| Compound | Symmetry | Functional | Result |
|---|---|---|---|
| tetragonal Cu2ZnMn5Te8 | P-4m2 | r2SCAN meta-GGA | net spin moment 1.44 μ_B/atom |
| orthorhombic TiV2Pt6 | Immm | r2SCAN meta-GGA | calculated density 16.48 g cm⁻³; energy above the convex hull of competing phases 44 meV/atom; cohesive energy (E_coh) 6.07 eV atom⁻¹; N(EF) 0.62 per eV per atom |
| Sb4Te3 | R-3m | rev-vdW-DF2 | formation energy from the elements -0.08 eV atom⁻¹ |
| orthorhombic Fe3Co3Al4Si2 | Imm2 | DFT (PBEsol) | calculated electronic band gap 0.00 eV |